Computed values

According to r²SCAN, Zr4FeCo (I422) has an average volume per atom of 18.5 Å³/atom.
At the vdW-DF2 level, cubic Laves phase YCo2 (Fd-3m, cubic) shows an average DOS within approximately ±0.2 eV of the Fermi level of 1.166 states/eV per atom, an electron spin polarization in an energy window around E_F of -68.02 % and a largest single-site spin moment (m_max) of 1.115 μ_B.